Simulation summary

Q: What does DFT-r2SCAN give for the (001) surface plane of monoclinic Ti$_{3}$SnO$_{8}$ [P2, no. 3] (2 O termination above TiSn, from the bulk band edges)?
A: The ionization potential is 7.58 eV.

Q: What does DFT-HSE06 give for the (011) surface plane of monoclinic NaHSeO$_{4}$ [P2$_{1}$/c, no. 14] (O termination above O and O, from the bulk band edges)?
A: The ionization potential is 9.12 eV.

Q: What does DFT-HSE06 give for the (110) surface of Cu2ZnSiTe3S [Cm] (ending in half a plane of Zn over Te, from the bulk band edges)?
A: The ionization potential is 5.25 eV.

Q: What does r²SCAN+U give for the (001) surface plane of orthorhombic CaFeGaO$_{4}$ [Cmcm, no. 63] (a half-occupied layer of CaO$_{2}$ termination above FeGaO$_{2}$, CaO$_{2}$, FeGaO$_{2}$, CaO$_{2}$, FeGaO$_{2}$, CaO$_{2}$ and FeGaO$_{2}$, from the bulk band edges)?
A: The ionization potential is 4.58 eV.

Task: estimate the DFT-r2SCAN result for the (001) surface of CsUVO6 [P21/c] (ending in O over V, from the bulk band edges).
Answer: ionization potential 7.06 eV

Q: What does DFT-HSE06 give for the (001) surface plane of monoclinic BeGeAsP [Cc, no. 9] (a half-occupied layer of AsP termination above BeGe, from the bulk band edges)?
A: The ionization potential is 5.67 eV.

Task: estimate the DFT-HSE06 result for the (010) surface plane of triclinic Zn$_{3}$V$_{4}$(PO$_{4}$)$_{6}$ [P$\bar{1}$, no. 2] (O (out of VO$_{3}$) termination above VO$_{2}$ (out of VO$_{3}$) and P, from the bulk band edges).
Answer: ionization potential 7.13 eV

Task: estimate the DFT-r2SCAN result for the (110) surface plane of γ-LiIO$_{3}$ (O termination above I and O, from the bulk band edges).
Answer: ionization potential 6.04 eV

Task: estimate the DFT-HSE06 result for the (101) surface plane of tetragonal ordered AgIn$_{0.5}$Al$_{0.5}$Te$_{2}$ [I$\bar{4}$, no. 82] (Te termination above In, from the bulk band edges).
Answer: ionization potential 5.59 eV

Task: estimate the DFT-r2SCAN result for the (001) surface of alpha-RuP4 [P21/c] (ending in P over Ru, from the bulk band edges).
Answer: ionization potential 5.41 eV

Task: estimate the DFT-HSE06 result for the (001) surface plane of monoclinic BaNdInO$_{4}$ [P2$_{1}$/c, no. 14] (O termination above In, from the bulk band edges) (remark: 4f levels left out).
Answer: ionization potential 5.95 eV

Task: estimate the DFT-HSE06 result for the (011) surface plane of triclinic C$_{16}$H$_{12}$NiO$_{12}$ [P$\bar{1}$, no. 2] (O termination above H and CH, from the bulk band edges).
Answer: ionization potential 7.35 eV

Q: What does r²SCAN+rVV10 give for the (10-2) surface of BiScSe3 [P21/m] (ending in Se over BiSe, Sc and Se, from the bulk band edges)?
A: The ionization potential is 5.71 eV.

Task: estimate the DFT-HSE06 result for the (11$\bar{2}$0) surface plane of rhombohedral MgCN$_{2}$ [R$\bar{3}$m, no. 166] (MgCN$_{2}$ termination above MgCN$_{2}$, from the bulk band edges).
Answer: ionization potential 6.05 eV

Task: estimate the DFT-r2SCAN result for the (31-1) surface of MgGa2F6 [C2/c] (ending in F over 2 F, from the bulk band edges).
Answer: ionization potential 8.07 eV

Task: estimate the DFT-HSE06 result for the (01$\bar{1}$5) surface plane of rhombohedral Ba$_{2}$CaSi$_{2}$O$_{6}$ [R$\bar{3}$m, no. 166] (BaO termination above SiO$_{2}$, from the bulk band edges).
Answer: ionization potential 5.53 eV

Q: What does DFT-HSE06 give for the (010) surface plane of orthorhombic Ga$_{2}$GeO$_{4}$ [Ama2, no. 40] (2 Ga termination above 3 O, from the bulk band edges)?
A: The ionization potential is 6.84 eV.

Q: What does DFT-r2SCAN give for the (11$\bar{2}$0) surface plane of hexagonal ZnO [P6$_{3}$mc, no. 186] (ZnO termination above ZnO, from the bulk band edges)?
A: The ionization potential is 6.12 eV.
Experimentally, ZnO (zincite, P63mc) has an ionisation energy of 7.8 eV (film, nanostructure, nanocrystalline coating, surface not cleaned in vacuum, XPS valence band edge).

Q: What does DFT-HSE06 give for the (100) surface plane of orthorhombic SrCaZnSbAs [Cmc2$_{1}$, no. 36] (SrCaZnSbAs termination above SrCaZnSbAs, from the bulk band edges)?
A: The ionization potential is 3.74 eV.

Task: estimate the r²SCAN+rVV10 result for the (111) surface plane of orthorhombic SnO [Cmce, no. 64] (SnO termination above O, from the bulk band edges).
Answer: ionization potential 5.06 eV
Measurements on SnO (P4/nmm) find an ionisation energy of 4.65 eV (film, p-type, measured in air, photoelectron spectroscopy in air).

Q: What does DFT-HSE06 give for the (101) surface plane of orthorhombic SnS [Pnma, no. 62] (Sn termination above Sn and S, from the bulk band edges)?
A: The ionization potential is 4.82 eV.
As measured, SnS (Pnma) has an ionisation energy of 4.71 eV (single crystal, 300 K, XPS).

Task: estimate the DFT-r2SCAN result for the (01-12) surface of Sr3(AsO4)2 [R-3m] (ending in O over Sr, O and As, from the bulk band edges).
Answer: ionization potential 6.72 eV

Task: estimate the DFT-HSE06 result for the (110) surface plane of cubic ordered Ga$_{0.75}$Al$_{0.25}$Sb [P$\bar{4}$3m, no. 215] (GaAlSb$_{2}$ termination above Ga$_{2}$Sb$_{2}$, from the bulk band edges).
Answer: ionization potential 4.90 eV

Task: estimate the DFT-HSE06 result for the (110) surface plane of monoclinic Ba$_{3}$BiRuIrO$_{9}$ [Cc, no. 9] (a half-occupied layer of Ba$_{2}$Bi$_{2}$ termination above O and 2 O, from the bulk band edges).
Answer: ionization potential 3.76 eV